Simulation summary

face-centered cubic platinum, -2.4% uniaxial strain along [001]
functional: BLYP
electronic DOS in a window of about ±0.2 eV centered on the Fermi energy: 2.032 states/eV per atom
mean carrier speed at the Fermi energy: 3.736 10⁵ m/s
strain energy E_s: 2.144 meV atom⁻¹
uniaxial stress (tension positive): -1.761 GPa

Sn3Se4Te2 in P3m1, at 3 GPa
functional: LDA
electronic DOS in a window of about ±0.2 eV centered on the Fermi energy: 0.439 states/eV per atom

Li3MgTl4 in P-4m2
functional: r²SCAN
electronic DOS in a window of about ±0.2 eV centered on the Fermi energy: 0.397 states/eV per atom

Ga2B3N3P2 in I-4m2, at 6 GPa
functional: r²SCAN
remark: doubtful: the cell's symmetry or starting geometry may have kept it from a lower structure
electronic DOS in a window of about ±0.2 eV centered on the Fermi energy: 0.329 states/eV per atom